DFT results

LAK ΔSCF on r2SCAN geometries predicts that an In atom (with a share of the trapped electrons; neighbours O at 2.13, 2.20 and 2.30 Å; nearest metal In at 2.93 Å; 3.19 Å from the defect) at interstitial H (charge -1; as a hydroxyl; nearest metals Ga at 2.6 Å, Ga at 2.7 Å, In at 2.7 Å, In at 2.8 Å and In at 3.2 Å) in amorphous multicomponent oxide with In, Ga and Zn cations in a mole ratio of 3:1:1 (remark: not checked against measurements; a learned potential made the glass; metals trap two of the electrons, and in HSE06 such forms are almost never as stable as charge +1; without the cell's charged background, about 0.2 eV higher per unit of positive charge) has a core-level In 3d binding-energy shift (relative to its element's mean in the defect-free film) of -0.11 eV.
r2SCAN molecular dynamics gives the recoil ejection of SiF from the surface of Si(110), with one H on each top Si atom, then modified (H replaced by F: 0.8 per nm²) (kick along the outward normal to the group SiF as a whole, which has 3 Si-Si bonds to the surface and whose Si lies 1.31 Å below the highest atom, 1.25 nm² cell at 0 K, one trajectory after a recoil of 10.1 eV) a rise of the SiF (at 93.6 fs) of 3.53 Å and a rise of the SiF (at 120.6 fs) of 4.01 Å.
HSE06 predicts that the Li_Ga–Mg_Ga pair in wurtzite GaN (overall spin moment 2 μB when the defect charge is +1, 1 μB when it is 0) (remark: the same atoms are lower as another defect; such barriers missed their lab check, and real ones can be far lower) has a classical capture barrier from the configuration-coordinate curves (electron capture at charge +1) of 0.68 eV.
ωB97M-V/SMD//B3LYP-D4 predicts that the second transition state in the aqueous cleavage of the Si-O bond of Si(OSiH3)2F-OSiH3 (a cluster model of SiO2) by water (helped by acetic acid) (3 further explicit waters, etchant at 1 mol/L, associative path; at this point: Si-O breaks and 2 H transfers) has a Si-O Wiberg bond order (bond to the leaving group) of 0.49, an intrinsic atomic orbital charge on the central Si of 1.91 e and an intrinsic atomic orbital charge on the leaving O of -0.97 e.
r2SCAN+rVV10 gives the reaction Si-O + HF → Si-F + H-O of one molecule with one Si-O bond in CaMgSi₂O₆ in non-crystalline form (one bond selected for low product energy, r = 1.91 Å, CN(attacked Si) = 5 O, CN(leaving O) = 2 Si + 1 Mg, angles to the bond at the leaving atom 93° and 138°) (remark: a learned potential made the glass; other bonds change too; the molecule splits at another bond first) a zero-point correction to the reaction energy (from the free gas and the empty glass) of 0.06 eV.
PBEsol on r2SCAN geometries gives a Cd_C center in cubic TiC in Fm3̄m, no. 225 (remark: not checked against measurements) a solution energy (against bulk Cd and diamond) of 5.47 eV.
r2SCAN on r2SCAN+rVV10 geometries gives a surface Zr atom (bonded to 6 O and H; 1.6 Å below the adsorbate-free surface's top heavy atom; one of 2 alike) beside intact adsorbed SiH4 on hydroxylated monoclinic ZrO2(-111), with 4.5 bridging OH per nm² (coverage 0.75 per nm²) (remark: a bond of the surface opens) a Bader charge of Zr (ground state) of 2.62 e, a Bader charge of Zr (with the core hole, counting its charge) of 2.65 e and a range of the initial-state Zr 3d5/2 shifts over the like atoms (highest less lowest) of 0.13 eV.
r2SCAN gives a Zn atom (bonded to 4 O; 2.57 Å from the defect) (the lower in coupling of 2 such) at interstitial H (charge +1; as a hydroxyl; nearest metals Zn at 2.3 Å, Zn at 2.3 Å, Zn at 2.5 Å, Zn at 2.6 Å and Zn at 2.6 Å) in amorphous Ga-Zn-O with Ga:Zn = 1:5 (remark: such values missed their lab check; a learned potential made the glass) a quadrupole coupling C_Q of ⁶⁷Zn of 26.0 MHz and a field-gradient asymmetry η of 0.58.